DFT results

Bi2AgPt (P-3m1), (10-10) surface plane, d_slab = 3.8 Å by mBEEF (remark: doubtful) -> work function 4.6 eV
Ir8Pd (I4/mmm), (001) surface, 5.7 Å film by DFT (PBEsol) -> work function 5.5 eV
Ni2Co2Fe (I4mm), (110) surface plane, d_slab = 3.5 Å by DFT (PBEsol) -> work function 4.8 eV
Au2Pd (R-3m), (11-20) surface plane, d_slab = 8.5 Å by r2SCAN meta-GGA -> work function 5.0 eV
MoFePtNi (I-4m2), (100) surface, 7.2 Å film by r2SCAN meta-GGA (remark: doubtful) -> work function 4.7 eV
CuPd3Fe (Cmcm), (100) surface plane, d_slab = 5.8 Å by r2SCAN meta-GGA -> work function 4.7 eV
AuPdCa2 (P2_1/m), (010) surface plane, d_slab = 4.5 Å by MS0 -> work function 3.1 eV
SrMgAu5 (I-4m2), (100) surface, 14.3 Å film by r2SCAN+SOC -> work function 4.4 eV
TiNiSi-type PtTiGe, (010) surface plane, d_slab = 3.9 Å by r2SCAN meta-GGA -> work function 4.5 eV
Rh2CaSi2 (I4/mmm), (100) surface plane, d_slab = 4.0 Å by HSE06 hybrid DFT (remark: doubtful) -> work function 4.1 eV
Pt2CoFe (Cm), (010) surface plane, d_slab = 6.7 Å by DFT (PBEsol) -> work function 4.7 eV
Zn3Zr2Sc (P4/mmm), (110) surface plane, d_slab = 9.3 Å by DFT (PBEsol) -> work function 4.0 eV